Formula, Symmetry, Theory, Result
Ba2LaNbO6, #87, r²SCAN, mean Ba Bader volume 23.8 Å³; mean La Bader volume 17.7 Å³; mean Nb Bader volume 8.9 Å³; mean O Bader volume 14.6 Å³
Hg(NO3)(OH), #14, r²SCAN+rVV10, mean Hg Bader volume 19.2 Å³; mean N Bader volume 5.4 Å³; mean H Bader volume 1.5 Å³; mean O Bader volume 13.7 Å³
CaSeO3, #4, r²SCAN, mean Ca Bader volume 12.1 Å³; mean Se Bader volume 19.3 Å³; mean O Bader volume 16.3 Å³
HfNiCuAl, #186, r²SCAN, mean Hf Bader volume 13.8 Å³; mean Ni Bader volume 18.9 Å³; mean Cu Bader volume 17.2 Å³; mean Al Bader volume 8.4 Å³
LuPO4, I41/a, r²SCAN, mean Lu Bader volume 11.4 Å³; mean P Bader volume 2.6 Å³; mean O Bader volume 12.1 Å³
SrHBr3, Pna21, r²SCAN+rVV10, mean Sr Bader volume 19.5 Å³; mean H Bader volume 4.2 Å³; mean Br Bader volume 37.1 Å³
LaSc2Zn9, R-3m, r²SCAN, mean La Bader volume 22.2 Å³; mean Sc Bader volume 12.6 Å³; mean Zn Bader volume 17.6 Å³
EuSi2, #141, r²SCAN, mean Eu Bader volume 19.3 Å³; mean Si Bader volume 21.5 Å³
Tl2HfSb2O6, #12, r²SCAN+rVV10, mean Tl Bader volume 27.0 Å³; mean Hf Bader volume 10.1 Å³; mean Sb Bader volume 19.6 Å³; mean O Bader volume 14.6 Å³
Pd5Cu6Zn, #71, r²SCAN, mean Pd Bader volume 15.7 Å³; mean Cu Bader volume 11.3 Å³; mean Zn Bader volume 11.5 Å³
NaHgScBr6, #163, r²SCAN+rVV10, mean Na Bader volume 9.8 Å³; mean Hg Bader volume 20.9 Å³; mean Sc Bader volume 10.4 Å³; mean Br Bader volume 37.3 Å³
Sr2CaCu6(BO3)6, C2, r²SCAN+U, mean Sr Bader volume 16.7 Å³; mean Ca Bader volume 12.5 Å³; mean Cu Bader volume 12.1 Å³; mean B Bader volume 1.6 Å³; mean O Bader volume 14.9 Å³
Ag8AuF6, #147, r²SCAN, mean Ag Bader volume 17.2 Å³; mean Au Bader volume 23.5 Å³; mean F Bader volume 11.9 Å³
Y2NiPt3Ge4, #115, r²SCAN, mean Y Bader volume 15.5 Å³; mean Ni Bader volume 14.3 Å³; mean Pt Bader volume 23.5 Å³; mean Ge Bader volume 15.8 Å³
LaScCo4B4, P4/mmm, r²SCAN, mean La Bader volume 20.4 Å³; mean Sc Bader volume 9.4 Å³; mean Co Bader volume 11.2 Å³; mean B Bader volume 10.4 Å³
KHf2Te4, #12, r²SCAN+rVV10, mean K Bader volume 23.3 Å³; mean Hf Bader volume 15.2 Å³; mean Te Bader volume 43.8 Å³
Mn4NiAl5, P4/mmm, r²SCAN, mean Mn Bader volume 15.7 Å³; mean Ni Bader volume 18.3 Å³; mean Al Bader volume 10.6 Å³
SrAgSF, P4/nmm, r²SCAN, mean Ag Bader volume 18.4 Å³; mean Sr Bader volume 17.1 Å³; mean S Bader volume 26.0 Å³; mean F Bader volume 13.8 Å³
KTlGeS3, #12, r²SCAN+rVV10, mean K Bader volume 22.2 Å³; mean Tl Bader volume 30.4 Å³; mean Ge Bader volume 12.8 Å³; mean S Bader volume 32.4 Å³
beta-Ca3Al2N4, -, r²SCAN, mean Ca Bader volume 12.1 Å³; mean Al Bader volume 3.9 Å³; mean N Bader volume 18.7 Å³
triclinic TlSbS2, -, r²SCAN+rVV10, mean Tl Bader volume 28.3 Å³; mean Sb Bader volume 23.5 Å³; mean S Bader volume 27.6 Å³
La2MnC2, #12, r²SCAN, mean La Bader volume 22.1 Å³; mean Mn Bader volume 14.9 Å³; mean C Bader volume 16.0 Å³
CrMnIrSi, F-43m, r²SCAN, mean Cr Bader volume 10.4 Å³; mean Mn Bader volume 9.7 Å³; mean Ir Bader volume 19.4 Å³; mean Si Bader volume 11.6 Å³
Ti5RhPd4, #123, r²SCAN, mean Ti Bader volume 10.6 Å³; mean Rh Bader volume 19.5 Å³; mean Pd Bader volume 20.2 Å³